Relaxed structures from a DFT study of Be on Ga's site next to S on As's site in GaAs (F-43m)

They can include metastable forms, forms that only their symmetry keeps from distorting, and reference structures, such as a clean host or a free molecule. Many lattices were held, and may come from another functional. Learned potentials proposed many of the starting structures, and made any amorphous part.

A supercell with the defect (107 As, 1 Be, 107 Ga and 1 S atoms), relaxed in r2SCAN:
216
Lattice="0 0 -17.0037 17.0042 0 0 0 -17.0043 0" pbc="T T T"
Ga 2.805 -14.223 -16.968
Ga 8.497 -14.173 -17.001
Ga 14.187 -14.188 -16.996
Ga 11.35 -11.351 -16.997
Ga 5.658 -11.347 -17.002
Ga 14.173 -8.497 -17.001
Ga 0.002 -5.66 -17.002
Ga 11.347 -5.658 -17.002
Ga 14.223 -2.805 -16.968
As 1.304 -15.674 -15.7
As 15.674 -1.305 -15.699
As 7.082 -15.588 -15.587
As 12.778 -15.611 -15.594
As 4.238 -12.767 -15.591
As 9.921 -12.757 -15.588
As 15.61 -12.778 -15.595
As 1.418 -9.921 -15.586
As 7.081 -9.923 -15.589
As 12.757 -9.921 -15.588
As 4.248 -7.082 -15.588
As 9.923 -7.082 -15.589
As 15.588 -7.082 -15.587
As 1.413 -4.238 -15.591
As 7.082 -4.248 -15.588
As 12.767 -4.238 -15.59
As 4.238 -1.413 -15.591
As 9.921 -1.418 -15.586
Ga 2.778 -16.984 -14.226
Ga 0.036 -14.223 -14.2
Ga 5.66 -14.174 -14.169
Ga 11.352 -14.171 -14.182
Ga 14.171 -11.352 -14.182
Ga 2.834 -11.345 -14.169
Ga 8.501 -11.338 -14.17
Ga 0 -8.502 -14.172
Ga 5.666 -8.501 -14.172
Ga 11.337 -8.502 -14.17
Ga 2.827 -5.659 -14.177
Ga 8.501 -5.666 -14.172
Ga 14.174 -5.66 -14.169
Ga 5.658 -2.827 -14.177
Ga 11.344 -2.835 -14.169
Ga 16.984 -2.778 -14.226
Ga 8.502 0 -14.172
Ga 14.223 -0.037 -14.199
As 4.224 -15.595 -12.781
As 9.928 -15.588 -12.762
As 15.59 -15.59 -12.76
As 1.413 -12.767 -12.766
As 7.083 -12.756 -12.755
As 12.757 -12.757 -12.755
As 4.249 -9.92 -12.755
As 9.919 -9.92 -12.754
As 15.588 -9.928 -12.762
As 1.416 -7.082 -12.756
As 7.084 -7.084 -12.755
As 12.756 -7.084 -12.755
As 4.249 -4.249 -12.755
As 9.92 -4.249 -12.755
As 15.595 -4.224 -12.78
As 1.413 -1.413 -12.766
As 7.082 -1.416 -12.756
As 12.767 -1.414 -12.766
Ga 5.652 -17.002 -11.352
Ga 17.002 -5.653 -11.351
Ga 2.835 -14.174 -11.344
Ga 8.505 -14.173 -11.34
Ga 14.178 -14.178 -11.341
Ga 0.002 -11.347 -11.346
Ga 5.667 -11.337 -11.337
Ga 11.338 -11.338 -11.338
Ga 2.832 -8.501 -11.338
Ga 8.501 -8.502 -11.337
Ga 14.173 -8.505 -11.34
Ga 5.665 -5.666 -11.339
Ga 11.337 -5.668 -11.337
Ga 2.827 -2.827 -11.346
Ga 8.501 -2.832 -11.338
Ga 14.174 -2.835 -11.344
Ga 0.002 -0.002 -11.344
Ga 11.347 -0.002 -11.346
As 1.417 -15.588 -9.922
As 7.081 -15.589 -9.923
As 12.755 -15.588 -9.921
As 4.249 -12.756 -9.92
As 9.92 -12.755 -9.92
As 15.588 -12.755 -9.921
As 1.414 -9.923 -9.923
As 7.085 -9.92 -9.919
As 12.755 -9.92 -9.92
As 4.249 -7.084 -9.92
As 9.919 -7.085 -9.919
As 15.589 -7.081 -9.923
As 1.416 -4.248 -9.922
As 7.084 -4.25 -9.92
As 12.756 -4.249 -9.921
As 4.248 -1.416 -9.922
As 9.923 -1.415 -9.923
As 15.588 -1.417 -9.922
Ga 0.003 -14.173 -8.507
Ga 5.664 -14.173 -8.499
Ga 11.338 -14.174 -8.503
Ga 2.834 -11.337 -8.503
Ga 8.502 -11.338 -8.502
Ga 14.174 -11.338 -8.503
Ga 0.001 -8.504 -8.5
Ga 5.667 -8.502 -8.503
Ga 11.338 -8.502 -8.502
Ga 2.832 -5.666 -8.503
Ga 8.501 -5.667 -8.503
Ga 14.173 -5.664 -8.499
Ga 0 -2.832 -8.503
Ga 5.666 -2.832 -8.503
Ga 11.337 -2.834 -8.503
Ga 2.832 0 -8.502
Ga 8.504 -0.001 -8.501
Ga 14.173 -0.003 -8.507
As 4.242 -15.588 -7.076
As 9.928 -15.589 -7.077
As 15.588 -15.589 -7.088
As 1.416 -12.757 -7.083
As 7.084 -12.755 -7.084
As 12.754 -12.754 -7.085
As 4.25 -9.92 -7.085
As 9.919 -9.919 -7.085
As 15.589 -9.928 -7.076
As 1.415 -7.082 -7.082
As 7.085 -7.085 -7.085
As 12.755 -7.085 -7.084
As 4.249 -4.249 -7.084
As 9.919 -4.25 -7.085
As 15.588 -4.242 -7.076
As 1.418 -1.418 -7.083
As 7.081 -1.415 -7.082
As 12.757 -1.416 -7.083
Ga 2.822 -14.171 -5.653
Ga 8.501 -14.174 -5.666
Ga 14.173 -14.174 -5.675
Ga 0.007 -11.351 -5.654
Ga 5.666 -11.338 -5.666
Ga 11.337 -11.337 -5.668
Ga 2.834 -8.502 -5.667
Ga 8.502 -8.502 -5.667
Ga 14.174 -8.501 -5.666
Ga 0.002 -5.658 -5.657
Ga 5.667 -5.668 -5.667
Ga 11.338 -5.666 -5.667
Ga 2.834 -2.835 -5.66
Ga 8.501 -2.834 -5.667
Ga 14.171 -2.822 -5.653
Ga -0.001 0 -5.671
Ga 5.658 -0.002 -5.657
Ga 11.35 -0.007 -5.654
As 9.919 -12.754 -4.25
As 12.754 -9.92 -4.25
As 1.409 -15.611 -4.227
As 7.083 -15.588 -4.249
As 12.778 -15.579 -4.226
As 4.249 -12.757 -4.248
As 15.579 -12.779 -4.226
As 1.415 -9.921 -4.247
As 7.084 -9.92 -4.249
As 4.249 -7.084 -4.248
As 9.92 -7.085 -4.249
As 15.588 -7.083 -4.249
As 1.413 -4.238 -4.238
As 7.084 -4.249 -4.248
As 12.757 -4.25 -4.248
As 4.238 -1.414 -4.238
As 9.921 -1.416 -4.247
As 15.61 -1.41 -4.227
Ga 0.008 -14.188 -2.817
Ga 5.662 -14.178 -2.827
Ga 11.33 -14.174 -2.831
Ga 2.822 -11.352 -2.834
Ga 8.501 -11.338 -2.83
Ga 14.173 -11.33 -2.831
Ga 0.003 -8.497 -2.832
Ga 5.664 -8.505 -2.831
Ga 11.338 -8.501 -2.83
Ga 2.835 -5.66 -2.831
Ga 8.505 -5.664 -2.831
Ga 14.178 -5.663 -2.827
Ga 0.036 -2.805 -2.782
Ga 5.66 -2.835 -2.831
Ga 11.351 -2.822 -2.834
Ga 2.805 -0.036 -2.782
Ga 8.497 -0.003 -2.832
Ga 14.188 -0.009 -2.817
As 4.243 -15.59 -1.414
As 9.916 -15.589 -1.416
S 15.646 -15.646 -1.358
As 1.409 -12.778 -1.394
As 7.083 -12.755 -1.417
As 12.778 -12.779 -1.425
As 4.242 -9.928 -1.416
As 9.928 -9.928 -1.415
As 15.588 -9.916 -1.416
As 1.417 -7.082 -1.416
As 7.081 -7.081 -1.415
As 12.755 -7.083 -1.417
As 4.223 -4.224 -1.409
As 9.928 -4.242 -1.416
As 15.59 -4.244 -1.414
As 7.082 -1.417 -1.416
As 12.778 -1.41 -1.394
As 1.304 -1.305 -1.331
Be 16.968 -16.968 -0.037
Ga 0 -11.333 -0.001
Ga 2.832 -8.502 -0.001
Ga 8.504 -8.504 0.001
Ga 5.652 -5.653 -0.003
Ga 2.778 -2.778 -0.02
Ga 8.502 -2.832 -0.001
Ga 5.66 -0.002 0.002
Ga 11.333 0 -0.001
